Calculated properties

Crystal	Space group	System	Functional	Remark	Result
elementary step *WOCl4 + *BH2 → *WOCl3 + *BH2Cl on the W(110) surface	-	-	rev-vdW-DF2	this method missed its lab check; only an estimate, as no saddle converged; further bonds break past the saddle	Ea relative to separately adsorbed reactants 0.50 eV
Nb substituted at the W position in non-crystalline WN	-	site-averaged	RPBE on r2SCAN geometries	not checked against measurements; a learned potential made the glass; sites were chosen for an easy hop of the host's atom	impurity–vacancy binding energy with a neighboring V_W (positive values mean attraction) -0.12 eV; migration barrier into a neighboring W vacancy 0.89 eV; vacancy-mechanism activation energy referenced to W self-diffusion, ΔEm − Eb with Eb positive for attraction -0.16 eV
amorphous mixed oxide of indium, gallium and zinc in the atomic proportions 4:1:1	-	O atom (bonded to 3 In and 1 Zn at 1.94 to 2.28 Å), undefected host, quenched structure no. 3	HSE06 on r2SCAN geometries	such values missed their lab check; a learned potential made the glass	¹⁷O quadrupole coupling C_Q (eQV_zz/h) 3.79 MHz
c-indium oxide	-	P(In) center, In site with C2 symmetry, charge state +2	PBEsol	-	separation between the phosphorus atom and each of its 2 nearest oxygen atoms 1.57 angstrom; k_stretch(P–O) for the 2 nearest O atoms 24.5 eV/Å²; P–O distance (3rd to 4th nearest O atoms) 1.60 angstrom; spring constant for stretching between phosphorus and the 3rd to 4th closest oxygen atoms 19.1 eV/Å²; phosphorus–oxygen separation for the 5th to 6th closest neighbouring oxygen atoms 2.82 angstrom; radial spring constant between phosphorus and the 5th to 6th closest oxygen atoms -1.8 eV/Å²
gas-phase dissociative electron attachment e⁻ + SiBr(NMe2)3 → Si(NMe2)3⁻ + Br	-	-	ωB97M-V//ωB97X-D3(BJ)	not checked against measurements	thermochemical onset at 0 K 3.29 eV
hydrogen-free silicon oxycarbide glass with 9 atomic percent carbon (simulated as Si42C10O64)	-	reaction Si-O + H2 → Si-H + H-O of one molecule with one Si-O bond, at a typical Si–O–Si linkage of 134°, breaking bond 1.63 Å, target Si bonded to 4 O, leaving O to 2 Si	r2SCAN+rVV10	the glass is a bond-switching model	zero-point energy correction to the pre-reaction complex energy (relative to the free gas and the empty glass) 0.14 eV; ΔE_ZPE at the TS (vs. free gas + empty glass) 0.12 eV; ZPE-corrected minus uncorrected reaction energy (both measured from the free gas and the empty glass) 0.27 eV
hydroxylated MgO(111), with 13.1 bridging OH per nm²	-	band of the O-H stretch of weakly hydrogen-bonded OH bonded to three Mg and Mo (2 modes per cell) at the reacting site after the step O-H* + MoO2Cl2 → O-MoO2Cl* + HCl, 0.9 nm² cell	PBEsol	not checked against measurements; the product may have lower forms	IR intensity per cell with the field normal to the surface 0.0 km/mol
antipolar orthorhombic (Pbca) HfO2 doped with 3.12 cat.% Ba, charge-compensated by oxygen vacancies on 1.56% of the O sites	-	polar-phase (001) in-plane lattice, ε∥ = -3%, this phase in its lowest-energy epitaxial orientation, single quasirandom Hf31BaO63 supercell	r2SCAN	not checked against measurements	theoretical VBM–CBM gap (counting any defect levels) 4.68 eV
HF/Si(100) at a coverage of 6.8 HF per nm², starting from the clean p(2×2) buckled-dimer surface	-	reaction HF(g) → HF(surface, split or whole), surface area of 1.18 nm² per cell	rev-vdW-DF2//r2SCAN+rVV10	r2SCAN+rVV10 missed its lab check on metals; a rebuilt layer, which a real surface needn't reach	mean differential reaction energy over the range from zero to this coverage -2.16 eV; average ΔE of reaction over the coverage range from 5.1 per nm² to the present coverage -1.37 eV
wurtzite GaN	P63mc	interstitial H, in its lowest form at each charge	DD-r2SCAN	not checked against measurements	P_min (q = +1, EF at VBM), lowest principal value of the elastic dipole tensor Pij (P > 0 for expansion) 8.4 eV; intermediate principal component of the defect elastic dipole in charge state +1, Fermi energy at the valence-band maximum, positive for a defect that expands the host 8.4 eV; P1 in the +1 charge state for EF = Ev (elastic dipole principal values ordered P1 ≥ P2 ≥ P3, positive for dilatation of the crystal) 9.6 eV
monoclinic hafnium oxide	P21/c, #14	As(O) center, 3-fold Hf-coordinated O site, mean distance 2.08 Å, total magnetic moment 1 μB for q = 0 and 0 μB for q = -1	HSE06	one charge is never the lowest (negative U); such values missed their lab check	FWHM at 0 K of the luminescence from electron capture by a centre of charge 0 0.49 eV
monoclinic gallium oxide	-	As(i) migration, path: the lowest for long-range travel along one line, charge +3	r2SCAN	a rival form or path lies close; not checked against measurements	ΔP_min, lowest principal value of the transition-state elastic dipole tensor less the orientational average of the ground-state one (P > 0 for expansion) -16.5 eV; middle eigenvalue of ΔP = P_saddle − ⟨P_ground state⟩, with ⟨ ⟩ the average over orientations (positive for lattice expansion) -13.9 eV; largest principal value of the saddle-point elastic dipole tensor relative to the orientationally averaged ground-state dipole tensor (positive for lattice expansion) 11.5 eV
HI on the Al/Sc-terminated (111) surface of Al3Sc	-	-	detailed balance with unit sticking on rev-vdW-DF2	this method missed its lab check on binding energies	log10 of the thermal desorption rate constant k_des in s⁻¹ at 200 °C 9.3; log10 of the thermal desorption rate constant k_des in s⁻¹ at 300 °C 10.1; log10 of the thermal desorption rate constant k_des in s⁻¹ at 400 °C 10.7
gas-phase reaction Al(NHtBu)3 → Al(NH2)(NHtBu)2 + Me2C=CH2	-	-	ωB97M(2)//PBE0-D3(BJ)	not checked against measurements	ΔH‡ (298 K), one step 278.9 kJ/mol
gaseous IrCp(CO)2	-	-	ωB97X-D3(BJ)	-	μ_tot 3.57 D
amorphous mixed oxide of indium, gallium and zinc in the atomic proportions 1:1:2	-	Zn atom (bonded to 4 O at 1.95 to 2.05 Å) (the lower in coupling of 2 such), undefected host, quenched structure no. 1	HSE06 on r2SCAN geometries	such values missed their lab check; a learned potential made the glass	QCC C_Q for Zn-67 -18.7 MHz
amorphous InGaZnO4	-	O atom (neighbours Ga at 1.89 Å (which has 5 O), Zn at 1.99 Å (4 O), Zn at 2.06 Å (4 O), Ga at 2.10 Å (5 O); 2.58 Å from the defect) at an O vacancy holding two H (charge +1; as two H on metals; the missing O was bonded to 2 In, 1 Ga and 1 Zn; nearest metals Ga at 2.1 Å, In at 2.2 Å, Zn at 2.3 Å, In at 2.5 Å and Zn at 3.2 Å)	LAK on r2SCAN geometries	a learned potential made the glass; the structure isn't a minimum in HSE06; this form is never the stable one in HSE06	contact hyperfine parameter for O-17 -31.1 MHz; smallest-magnitude principal value of the ¹⁷O hyperfine tensor -16.3 MHz; ¹⁷O HFC tensor principal value of intermediate magnitude -16.5 MHz; largest-magnitude ¹⁷O A-tensor principal component -60.4 MHz
wurtzite-type AlN	-	(0001) film, εxx = εyy = +3%	r2SCAN	not checked against measurements	basal-plane static dielectric constant at fixed strain 8.35; static dielectric tensor component ε33 at fixed strain 9.76
amorphous Si3N4 film surface with NH2 and NH site densities of 4.3 and 4.3 nm⁻², respectively	-	reaction N-H* + hexyne → N-(hexyne·H)* (hexyne = 3-hexyne), A = 1.16 nm² per cell	r2SCAN+rVV10	this method missed its lab check on barriers; its edge-sharing tetrahedra may be unusually reactive; one patch of a glass that a learned potential made; the slab has a lower form	activation barrier relative to the adsorbed state 1.89 eV; transition-state level, with the zero of energy at the separated reactants 1.15 eV
gas-phase reaction TiI(NMe2)3 → Ti(NMe2)3 + I	-	-	ωB97M-V//PBE0-D3(BJ)	unsure, as CCSD(T) disagrees	BDE at 298 K 315.0 kJ/mol; free energy change ΔG for the reaction at 298 K, 1 bar 272 kJ/mol; free energy change ΔG for the reaction at 500 K, 1 bar 243 kJ/mol; free energy change ΔG for the reaction at 700 K, 1 bar 214 kJ/mol
zinc-blende BP	F-43m	Sb on B's site, charge +2, no free-carrier scattering, 1e20 defects/cm³	HSE06 (partly with r2SCAN force constants) + T-matrix and Boltzmann transport	the same calculation in r2SCAN missed its lab check on dopants that give free carriers; from a small supercell, whose images affect the defect strongly	average phonon-defect scattering rate at 1.5 THz due to force-constant changes only 0.027 ns⁻¹; average phonon-defect scattering rate at 2 THz due to force-constant changes only 0.089 ns⁻¹; average phonon-defect scattering rate at 3 THz due to force-constant changes only 0.51 ns⁻¹; average phonon-defect scattering rate at 4 THz due to force-constant changes only 2.0 ns⁻¹; average phonon-defect scattering rate at 6 THz due to force-constant changes only 29 ns⁻¹; average phonon-defect scattering rate at 8 THz due to force-constant changes only 120 ns⁻¹
Hf0.75Zr0.25O2 in the polar orthorhombic phase (space group Pca2_1, No. 29) with uncompensated V_O on 4.69% of O sites	-	σ = 0, single SQS configuration, Hf24Zr8O61	PBEsol	not checked against measurements	theoretical VBM–CBM gap (counting any defect levels) 0.90 eV
reaction in water of the OH⁻ anion with the silicon nitride model compound Si(NH2)3-NH2 to break the Si–N bond	-	associative attack at 1 molar etchant, with 3 more water molecules included explicitly	DLPNO-CCSD(T)/CBS//B3LYP-D4 plus ωB97M-V/SMD solvation	this method missed its lab check; ωB97M-V's Si-N barriers are far below those from measured etch rates	Gibbs free energy barrier at 25 °C (largest rise from the reactants or any preceding minimum) 74.5 kJ/mol; log10(k_Eyring/s⁻¹) per bond at 25 °C with 1 mol/L etchant -0.3
Co(0001) surface with an adatom	-	reaction CoCl2(PMe3)2* → CoCl2(PMe3)2(g) at the added Co atom (originally bonded to 3 Co), surface area of 1.31 nm² per cell	RPBE//r2SCAN+rVV10	not checked against measurements; a ligand lies nearer to the terrace than to the adatom; a state may be metastable; another spin state is close in energy	etch product desorption energy 0.45 eV
the reaction Ir(C2H4)* → Ir* + C2H4* on Ir(111) precovered with 3.9 I per nm²	-	1.03 nm² cell	r2SCAN+rVV10//rev-vdW-DF2	the same calculation in rev-vdW-DF2 missed its lab check on clean surfaces' barriers; DFT didn't follow the whole path	activation energy from the adsorbed reactant 1.29 eV; reverse barrier referenced to the products adsorbed separately 0.69 eV
reaction Mo(N(CH3)2)4* → Mo(N(CH3)2)3* + N(CH3)2* on Si-terminated hexagonal MoSi2(10-11)	-	-	rev-vdW-DF2	this method puts whole depositions too far uphill	ΔE of reaction with adsorbates at infinite separation -1.49 eV
4H-silicon carbide	-	Ti(Si)-V(C) associate, 4H phase, S = 1/2 center at the C h site and Si k site, net charge +1 e, local symmetry close to Cs	PBEsol on HSE06 geometries	-	total spin population on the C atoms 0.23 electrons; total spin population on the Si atoms 0.40 electrons; total spin population on the Ti atoms 0.38 electrons
indium phosphide (InP)	F-43m, #216	In-site Y at the (111) ISF, charge state 0	HSE06 on r2SCAN geometries (VASP)	not checked against measurements	segregation energy at the site closest to the fault plane (negative = bound) -0.091 eV
the gas-phase dissociation GaMe2(iBu)⁻ → GaMe2⁻ + iBu	-	-	ωB97M-V//ωB97X-D3(BJ)	not checked against measurements; the ion is at best metastable	ΔE of dissociation at 0 K 1.99 eV
thermal ALD of Mo on Mo(110) from Mo(C6H6)(CO)3, then CH3CH2OH	-	doses: 10 Pa for 2 s then 100 Pa for 10 s, with 5 s purges	a mean-field microkinetic model on r2SCAN+rVV10//rev-vdW-DF2 (worse than guessing on published processes)	this model missed its lab check; the model has no sink for the precursor's carbon, so any that stays limits growth; no growth of Mo, with solid C favoured; that may be false, as this functional puts deposition too far uphill; the precursor alone deposits more if its residues can form a compound	net number of Mo atoms deposited per unit area per cycle at 300 °C 0.00 atoms/nm²; net number of Mo atoms deposited per unit area per cycle at 400 °C 0.00 atoms/nm²
sphalerite zinc selenide	-	Y(Zn) center	DD-RSH-CAM	-	d_min(Y–Se), q = +1 2.66 angstrom; Y displacement from the ideal lattice site, charge state +1 0.12 angstrom
amorphous SiO2 film surface with an areal OH density of 4.1/nm²	-	reaction O-H* + MoOCl4 → O-MoOCl3* + HCl at a full inhibitor layer of ethanol (bound by EtOH + OH* → C2H5O* + H2O; 3.4 per nm²), less one molecule per cell,, A = 1.45 nm² per cell	rev-vdW-DF2//r2SCAN+rVV10	not checked against measurements; one patch of a glass that a learned potential made; the slab has a lower form	final-state energy with products adsorbed, relative to reactants at infinite separation -0.25 eV